Q: What does transition-state theory on PBEsol with r2SCAN+rVV10's prefactor give for an isolated cobalt adatom on the (111) surface of gold subjected to 3% tensile biaxial strain (remark: not checked against measurements)?
A: The adatom hop rate per path along the easy diffusion direction at 25 °C is 4.7e+10 s⁻¹ and the adatom hop rate per path along the easy diffusion direction at 100 °C is 1.1e+11 s⁻¹.

Task: estimate the rev-vdW-DF2 result for Zn(C$_2$H$_5$)$_2$ adsorbed on a (0001) ruthenium surface already carrying 2.5 acetylacetonate groups per square nanometer (1.59 nm² cell, acac: acetylacetonate) (remark: an adsorbed state may be short-lived; only a state on top of the layer, and a chemisorbed one may have been missed).
Answer: longest Zn-C bond length in the adsorbate 1.96 Å and maximum C-C bond length within the adsorbate 1.54 Å

Task: estimate the harmonic transition-state theory on RPBE//rev-vdW-DF2 result for the splitting of surface-bound MoBr$_4$ into adsorbed MoBr$_3$ and one bromine adatom on the silicon-terminated (112) face of tetragonal MoSi$_2$ precovered with 5.6 iodine atoms per square nanometer (supercell area of 1.24 nm²) (remark: the surface itself rearranges; the layer rearranges into a higher form than its reference, and a lower one may exist; the search may have missed a lower arrangement of the layer; may be too fast, as any rise to the separated fragments isn't counted).
Answer: log10 of the reactive uptake coefficient at 300 °C, excluding site blocking by the layer -40.6

Task: estimate the r2SCAN+rVV10 result for the reaction O-H* + Ga2Cl6 → O-Ga2Cl5* + HCl (first ligand exchange) on hydroxylated α-Al$_2$O$_3$(0001) with 15.3 bridging OH/nm² (1.37 nm² supercell) (remark: other bonds change too).
Answer: ZPE correction to the reaction energy, separated reactants → separated products -0.15 eV

Q: What does PBEsol ΔSCF on HSE06 geometries give for an O atom (bonded to 3 Zr at 1.99 to 2.12 Å; 2.6 Å from the defect's centre; 1.5 Å into the amorphous ZrO2 from the interface) at an O vacancy (charge +2; 1.9 Å into the amorphous ZrO2 from the interface) in a stack of ZrO$_2$ on Al$_2$O$_3$ (both amorphous) (remark: atoms' shifts narrowly missed their lab check; one small model of the interface; includes a wider rearrangement of the stack; atoms move off their sites; the defect has rebonded away from its first site)?
A: The O 1s core-level shift (CLS) referenced to the same atom in the defect-free cell is 0.31 eV, the O 1s core-level shift in the initial-state approximation, with respect to the same atom in the absence of the defect is 0.34 eV and the O 1s chemical shift due to final-state effects, relative to the same atom in the defect-free system is -0.03 eV.

Q: What does r2SCAN with HSE06 band edges give for a gold atom occupying a germanium lattice site (Au$_{\mathrm{Ge}}$) in quartz-type GeO$_2$?
A: The zero-phonon energy for electron capture at a centre of charge 0 is 2.89 eV, the Franck-Condon shift d$_{FC}$ for capture of an electron by a center of charge 0 is 0.74 eV, the mean phonon energy of the q → q − 1 electron-capture transition with q = 0 is 73 meV, the Huang–Rhys factor (lower bound) for electron capture in the 0 charge state is 10.2, the classical nonradiative multiphonon (NMP) barrier for electron capture in charge state 0 is 1.57 eV and the photoluminescence linewidth at 300 K for recombination of a conduction-band electron with the defect in charge state 0 is 0.58 eV.

Q: What does r2SCAN+rVV10 give for a surface Pt atom (bonded to 9 Pt, and to 2 C of the adsorbate; 0.1 Å above the adsorbate-free surface's top heavy atom; one of 2 alike) beside intact adsorbed pyridine on uncovered (111) face of platinum (adsorbed at a surface density of 0.94 × 10¹⁴ per cm²)?
A: The length of the shortest platinum–platinum bond is 2.70 Å, the maximum bond distance r$_{max}$(Pt–Pt) is 3.07 Å, the shortest Pt–C_ads bond distance is 2.19 Å and the d$_{max}$(Pt–C_ads) is 2.20 Å.

Q: What does r2SCAN+rVV10 give for the ligand transfer F* + In(CH3)3 → CH3* + InF(CH3)2, which hands CH3 to a top Zr atom (originally bonded to 5 F and 3 O) on F-terminated m-ZrO$_2$($\bar{1}$11) (18.0 F nm⁻²) (1.33 nm² supercell) (remark: the starting site has a lower form; the surface is metastable, as it has a lower form)?
A: The Bader atomic charge of the reacting zirconium atom in the transition-state structure is 2.73 e, the Bader atomic charge of the reacting fluorine atom in the transition-state structure is -0.73 e, the Bader atomic charge of the reacting indium atom in the transition-state structure is 1.36 e and the Bader atomic charge of the reacting carbon atom in the transition-state structure is -0.51 e.

Q: What does ωB97M-V/SMD//B3LYP-D4 give for hydrolytic cleavage of the indium–nitrogen bond of the InN model compound In(OH)F(H$_2$O)-NHIn(OH)$_2$(H$_2$O) by H$_3$O⁺ in aqueous acid (with 3 extra water molecules treated explicitly, 1 mol L⁻¹ etchant, via hydrolysis) (remark: this method missed its lab check; the metal has fewer neighbors than in many solids, so may react far more easily than its film; the metal may hold too few waters; ωB97M-V's barriers on metals are below measured ones; forms with a further bridge, which can be much lower, were left out)?
A: The gas-phase electronic energy term in the Gibbs free energy barrier ΔG‡ at 25 °C is 132.1 kJ mol⁻¹, the continuum solvation term of the activation Gibbs energy ΔG‡ at 25 °C is -56.5 kJ mol⁻¹, the zero-point energy contribution to the Gibbs free energy of activation at 25 °C is -0.8 kJ mol⁻¹, the thermal enthalpy component of the free energy barrier at 25 °C is -4.7 kJ mol⁻¹ and the contribution of the entropy of activation to ΔG‡ at 25 °C (−TΔS‡) is 9.5 kJ mol⁻¹.

Task: estimate the PBEsol on r2SCAN geometries result for Ta migration by the vacancy mechanism in Mo3Si [Pm-3n] (on Mo's site, paired with a vacancy of Mo) (remark: the same calculation in r2SCAN missed its lab check; an upper bound).
Answer: Q at fixed vacancy concentration 3.24 eV

Task: estimate the DFT (r2SCAN) result for iron on the zinc site at the undissociated screw dislocation in SeZn [F$\bar{4}$3m] (Burgers vector 1/2⟨110⟩, line along ⟨110⟩, lowest-energy core found, one defect per 16.0 Å of dislocation line) (remark: this method missed its lab check in Si).
Answer: defect–dislocation interaction energy at defect charge q = 0, with attraction counted as positive 0.18 eV and defect–dislocation interaction energy at defect charge q = +1, with attraction counted as positive 0.30 eV

Q: What does LAK on r2SCAN geometries give for a Ga atom (bonded to 5 O; 2.38 Å from the defect) at interstitial H (charge +1; as a hydroxyl; nearest metals Ga at 2.4 Å, Ga at 2.5 Å, In at 2.7 Å, Ga at 2.9 Å and Ga at 3.0 Å) in amorphous mixed oxide of indium, gallium and zinc in the atomic proportions 2:3:1 (remark: such values missed their lab check; a learned potential made the glass)?
A: The ⁷¹Ga quadrupolar coupling constant C_Q is -8.0 MHz.

Task: estimate the r2SCAN+rVV10 result for the removal of one surface atom as SiF2(g) on Si(111) terminated with 1 ML F (one per top Si atom) and carrying an extra 1.7 F/nm² (1.15 nm² supercell) (remark: not checked against measurements; a rebuilt layer, which a real surface needn't reach; an upper bound).
Answer: removal energy at the easiest site found, with any ligands taken from the surface 2.77 eV

Task: estimate the r2SCAN+rVV10 result for a gain peak (mostly the C-O stretch of O bonded to C and W; the higher in wavenumber of 2 such) in the infrared difference spectrum (after less before, reacting groups only, field normal to the surface, 20 cm-1 line width) of the step Ru(dmbd)(CO)3 → Ru(dmbd)(CO)2* + CO* (dmbd = 2,3-dimethylbutadiene) on uncovered (110) face of tungsten (1.1 nm² surface cell) (remark: not checked against measurements; the product may have lower forms).
Answer: IR band strength gained per cell, quoted for a single line with the same peak height 12 km/mol

Task: estimate the ωB97X-D3(BJ) result for the product complex of the gas-phase ligand exchange Al(CH3)2Cl + TiCl4 → Al(CH3)Cl2 + Ti(CH3)Cl3 (singlet).
Answer: ΔS(298 K, 1 bar) relative to separated reactants -165.7 J/(mol K), additional inter-reactant Al–Cl bond distance 2.26 Å, MBO of the extra Al–Cl bond between the two reactants 0.66 and total Hirshfeld charge of the reactant 1 fragment 0.01 e

Q: What does HISS give for O_i near the SiO$_2$/Al$_{0.25}$Ga$_{0.75}$N interfaces (polar faces of Al$_{0.25}$Ga$_{0.75}$N) (5.1 Å into the Al0.25Ga0.75N from interface 2, the N face, (000-1), of Al0.25Ga0.75N against SiO2, bonded to 2 Al + 2 Ga at charge +2, bonded to 3 Al at charge -2, Fermi level at the VBM of Al0.25Ga0.75N, against O2 molecules) (remark: one site in one model; not checked against measurements)?
A: The formation energy, charge state 0 is 0.73 eV and the formation energy, charge state -1 is 4.33 eV.

Task: estimate the PBEsol on HSE06 geometries result for the vacancy-carbon pair (V$_{\mathrm{B}}$–C$_{\mathrm{N}}$) in cubic BN (charge -1, spin 1/2, about Cs symmetry, nucleus: B with 4 N at 1.52 to 1.59 Å, 1.52 Å from the atom with the most spin, mean of 2 alike, the higher in isotropic coupling's size of 2 such).
Answer: ¹¹B isotropic HFCC -8.94 MHz, ¹¹B anisotropic hyperfine constant b (A∥ = a + 2b) 1.62 MHz, C$_Q$(¹¹B) -0.59 MHz and integrated spin magnetization in the atom's Voronoi volume -0.001 electrons

Task: estimate the HISS result for oxygen interstitial defect in amorphous In-Ga-Zn oxide of metal composition In:Ga:Zn = 2:1:2 (at a site where it rests at charge 0 as a peroxide ion, with O bonded to Zn at 2.10 Å, In at 2.20 Å, In at 2.23 Å, and O bonded to In at 2.30 Å, In at 2.41 Å, In at 2.44 Å) (remark: a learned potential made the glass; not checked against measurements, and a related check on crystals missed; one site in one model).
Answer: (0/2-) defect level below the bottom of the conduction band 1.35 eV and (0/2-) defect level above the top of the valence band 1.95 eV

Q: What does RPBE//rev-vdW-DF2 give for the reaction Rh(acac)(cod)* → Rh(cyclo[CCH2CH2CHCHCH2CH2CH])(acac)* + H* on Rh(211) precovered with 11.2 H per nm² (1.78 nm² cell, acac: acetylacetonate, cod: 1,5-cyclooctadiene) (remark: the top lies below the separated reactants or products)?
A: The E$_{TS}$ relative to the gas-phase reactant is 1.12 eV.

Q: What does ωB97M-V//ωB97X-D3(BJ) give for the gas-phase dissociation MgCp(vinyl)⁺ → Mg(vinyl) + Cp⁺ (remark: not checked against measurements)?
A: The 0 K dissociation energy is 3.78 eV.

Q: What does optB86b-vdW give for a MoS$_2$ monolayer on a polar CuGaP$_2$Se$_6$ monolayer (2×2 on 1×1 supercell, polar layer strained to match, polarization pointing away from MoS$_2$, which sits on the Cu-free side) (remark: not checked against measurements; sensitive to the choice of valence shells)?
A: The energy per unit area required to separate the layers is 20.26 meV/Å^2 and the interlayer distance between facing atomic planes is 3.350 Å.

Q: What does RPBE at r2SCAN's lattice give for the vacancy-silicon pair (V$_{\mathrm{O}}$–Si$_{\mathrm{Y}}$) in cubic O$_3$Y$_2$ (charge +3, C1 symmetry, local vibrational mode: the highest of 4) (remark: its lab check passed, but had no case like this)?
A: The harmonic frequency is 792 cm⁻¹.

Task: estimate the r2SCAN+rVV10 result for the reaction Si-O + HCl → Si-Cl + H-O of one molecule with one Si-O bond in amorphous SiOₓ with x = 1.5 (modelled as Si44O66) (at one 1.66 Å bond picked for a low transition state, with the attacked Si bonded to 2 O and 2 Si, and the leaving O to 2 Si at an angle of 145° to the bond) (remark: the glass is a bond-switching model).
Answer: computed Γ-point band gap of the cell before the molecule is introduced 3.02 eV, computed supercell band gap at Γ with the unreacted molecule nearby 3.05 eV, computed E$_{LUMO}$ − E$_{HOMO}$ at Γ for the TS cell 2.86 eV and computed E$_g$(Γ) of the product cell 3.11 eV

Q: What does DFT (r2SCAN) give for oxygen interstitial near the heterointerface of an amorphous La$_2$O$_3$ film on amorphous SiO$_2$ (depth 5.3 Å in a-La$_2$O$_3$ from interface 1, q = +2: 3 La and 1 O neighbours, q = -2: 4 La neighbours, E$_F$ = E$_{VBM}$(a-La$_2$O$_3$), referenced to gas-phase O$_2$) (remark: one site in one model; includes a wider rearrangement of the stack; not checked against measurements)?
A: The formation energy, charge state -1 is 0.81 eV.